Crystal & Symmetry & Theory & Lowest optical phonon at the zone centre (negative if imaginary) [cm⁻¹] \\
\hline
aluminium monotelluride (AlTe) & No. 164 & PET-MAD-S 1.6+D3(BJ) (machine-learned potential) & 55.96 \\